Task: estimate the HSE06-D3(BJ)//r2SCAN+rVV10 result for the etch step (*O)2SiF2 + CH2F2(g) → (*O)SiF3 + *OCH2F (CH2F2 breaking the Si-O back bond; once the site has reacted with 1 HF) on SiO2 (amorphous, OH surface density 4.1/nm²) (at the Si that starts bonded to F at 1.57, F at 1.58, O at 1.60 and O at 1.61 Å, whose 1.61 Å bond breaks, 1.45 nm² cell) (remark: one patch of a glass that a learned potential made; one site of one small amorphous model; the surface is metastable, as it has a lower form).
Answer: theoretical Eg of the thin slab before reaction, surface states included 7.42 eV, E_HOMO (slab, before reaction, vs. vacuum) -8.96 eV, slab LUMO energy vs. vacuum before the reaction step -1.54 eV, theoretical electronic band gap of the thin slab in the transition structure, with surface states included 3.94 eV and theoretical bandgap of the thin slab with surface states in the adsorbed-product configuration 7.35 eV

Task: estimate the HSE06-D3(BJ)//r2SCAN+rVV10 result for the etch step (*Si)2(*SiF)SiF + F2(g) → (*Si)2SiF2 + *SiF2 (F2 breaking the Si-Si dimer bond; biaxially strained by +2%) on Si(100)-2×1 with the dangling bond of every dimer atom saturated by one F (1.23 nm² cell) (remark: its k-points omit Γ, so the gap may be too wide).
Answer: theoretical Eg of the thin slab before reaction, surface states included 1.85 eV, E_HOMO (slab, before reaction, vs. vacuum) -7.24 eV, slab LUMO energy vs. vacuum before the reaction step -5.39 eV, theoretical gap between the highest occupied and lowest unoccupied levels of the thin slab, surface states included, after the step and loss of any gaseous product 1.89 eV, slab HOMO energy vs. vacuum after reaction, with any gas-phase product removed -7.20 eV and position of the slab's lowest empty electronic level after the step and loss of any gaseous product (vacuum level set to zero) -5.31 eV